Simulation summary

## YTe$_{3}$ (Cmcm, #63)
rev-vdW-DF2 results
density: 6.54 g/cm³
energy above competing phases: -21 meV/atom
states at Fermi level: 0.24 per eV per atom

## Bi$_{2}$OTe$_{2}$ (P4/nmm, #129), (001) surface
r2SCAN+rVV10 results
surface energy: 0.23 J/m²

## BaSr$_{2}$AlO$_{4}$F (I4/mcm, #140)
strained cells' levels (r2SCAN, without spin-orbit coupling) results
electrons' deformation potential: 1.2 eV

## ordered ZnTe$_{0.75}$S$_{0.25}$ (P-43m, #215), (331) surface
DFT-r2SCAN results
surface energy: 0.43 J/m²

## TmRh6Si4 (No. 187)
DFT-r2SCAN results
energy of formation: -1.05 eV per atom

## Ta8Ir (I4/mmm), (211) surface
r2SCAN+rVV10 results
work function: 4.22 eV

## ScCrO$_{4}$ (Cmm2, #35)
r2SCAN+U results
net moment: 0.17 μB per atom

## BaRh$_{2}$Ga$_{2}$ (Fddd, #70)
DFT-r2SCAN results
width of the hyperbolic range of photon energy: 0.00 eV
chroma C*: 8
lightness L*: 78
redness a*: -1
yellowness b*: 8
share of sunlight that a flat surface absorbs: 47 %